Formula & Space group & System & Method & Result \\
\hline
CaSr2Br6 & C2/m, no. 12 & uniaxially strained by -1.5% along [001] & HSE06+D3 & longest Ca bond length in the first coordination shell 2.943 Å; average transverse strain 0.322 % \\
Sn2Ca4S3O5 & Pm, no. 6 & (001) biaxial strain, ε = +1% & HSE06 & longest Ca bond length in the first coordination shell 2.812 Å; strain along the (001) plane normal -0.753 % \\
SnCa2O4 & Pbam, no. 55 & - & HSE06 & longest Ca bond length in the first coordination shell 2.792 Å \\
Ca2ScAgS4 & P2/m & +2.4% uniaxial strain along [100] & HSE06 & longest Ca bond length in the first coordination shell 2.958 Å; average transverse strain -0.633 % \\
MoCa2O5 & C2, no. 5 & (001) biaxial strain, ε = -1.5% & HSE06 & longest Ca bond length in the first coordination shell 2.620 Å; strain along the (001) plane normal 1.035 % \\
Ti2CaBaO6 & Amm2, no. 38 & (010) biaxial strain, ε = -1.5% & r²SCAN & longest Ca bond length in the first coordination shell 2.825 Å; strain along the (010) plane normal 0.789 % \\
InPt2Ca2 & C2/c, no. 15 & (100) biaxial strain, ε = +1.5% & r²SCAN & longest Ca bond length in the first coordination shell 3.762 Å; strain along the (100) plane normal -1.485 % \\
CaRu2S5O & Cm & +2% uniaxial strain along [100] & r²SCAN & longest Ca bond length in the first coordination shell 2.234 Å; average transverse strain -0.719 % \\